At the PBEsol+D3 level, gamma-InSe in R3m (-1.5% uniaxial strain along [1-100]) shows an elastic strain energy of 1.086 meV atom⁻¹ and a uniaxial stress σ (positive in tension) of -0.820 GPa. According to PET-OMat-S (machine-learned potential), CrMn$_2$Ni in Fm$\bar{3}$m, #225 ((001) biaxial strain, ε = +3.6%) has an elastic strain energy of 14.61 meV atom⁻¹ and a direction-averaged in-plane stress σ$_{ip}$ (positive for tension) of 6.075 GPa. According to r2SCAN+D3(BJ), Sb2SSeTe in P21/m, no. 11 ((010) in-plane biaxial strain of +1%) has an elastic strain energy of 0.676 meV atom⁻¹ and a direction-averaged in-plane stress σ$_{ip}$ (positive for tension) of 0.346 GPa. At the SevenNet-0 (machine-learned potential) level, Al$_3$N$_2$P in P3m1, #156 (strained +3% in shear between [0001] and [11$\bar{2}$0]) shows an elastic strain energy of 1.764 meV atom⁻¹ and a shear component of the stress tensor of 1.429 GPa. At the rVV10 level, SiGeCl4 in Pmn21 (+3% biaxial strain in the (100) plane) shows an elastic strain energy of 2.995 meV atom⁻¹ and a direction-averaged in-plane stress σ$_{ip}$ (positive for tension) of 0.514 GPa. According to r²SCAN, SrSn4Se5 in Immm (-3% uniaxial strain along [010]) has an elastic strain energy of 11.34 meV atom⁻¹ and a uniaxial stress σ (positive in tension) of -4.551 GPa. At the GFN1-xTB (tight binding) level, Cu7Ge in Fm-3m (+1.5% shear strain between [110] and [001]) shows an elastic strain energy of 0.290 meV atom⁻¹ and a shear component of the stress tensor of 0.392 GPa. At the GGA-PBEsol level, Rb$_3$K$_3$TeS$_2$Se$_3$ in R3, #146 (+0.75% uniaxial deformation along [1$\bar{1}$00]) shows an elastic strain energy of 0.134 meV atom⁻¹ and a uniaxial stress σ (positive in tension) of 0.162 GPa. According to MACE-MPA-0+D3(BJ) (machine-learned potential), 1T-HfSe2 in P-3m1 (+4.5% shear strain between [1-100] and [0001]) has an elastic strain energy of 1.794 meV atom⁻¹ and a shear component of the stress tensor of 0.508 GPa. According to GGA-PBEsol, ordered Ge$_{0.25}$Si$_{0.75}$ in Pmma, #51 (ε = +2% along [100], all other strain components zero) has an elastic strain energy of 4.360 meV atom⁻¹ and a uniaxial stress σ (positive in tension) of 3.338 GPa. At the r2SCAN+SOC level, Lu$_2$Ti$_2$O$_7$ in C2/m, #12 (ε = +3% along [001], all other strain components zero) shows an elastic strain energy of 7.776 meV atom⁻¹ and a uniaxial stress σ (positive in tension) of 5.822 GPa. At the MS0 level, rhombohedral GeTe (ε = +3% along [11$\bar{2}$0], all other strain components zero) (remark: doubtful: this method may have relaxed the cell to another structure than the given one) shows an elastic strain energy of 13.96 meV atom⁻¹ and a uniaxial stress σ (positive in tension) of 2.923 GPa. According to MS0, Al$_4$N$_3$P in P$\bar{4}$3m, #215 ((001) biaxial strain, ε = +0.75%) has an elastic strain energy of 0.938 meV atom⁻¹ and a direction-averaged in-plane stress σ$_{ip}$ (positive for tension) of 1.787 GPa. According to SevenNet-l3i5 (machine-learned potential), Ba$_4$Zr$_3$PbO$_{12}$ in Im$\bar{3}$m, #229 (-1.6% uniaxial deformation along [111]) has an elastic strain energy of 2.412 meV atom⁻¹ and a uniaxial stress σ (positive in tension) of -3.098 GPa. At the PET-OMat-S (machine-learned potential) level, In4Co4BiSb3 in P-43m (-1% uniaxial strain along [110]) shows an elastic strain energy of 0.584 meV atom⁻¹ and a uniaxial stress σ (positive in tension) of -0.890 GPa. According to PET-OMat-S (machine-learned potential), TiSi$_3$C$_4$ in P3m1, #156 (+0.8% uniaxial deformation along [1$\bar{1}$00]) has an elastic strain energy of 0.829 meV atom⁻¹ and a uniaxial stress σ (positive in tension) of 2.913 GPa.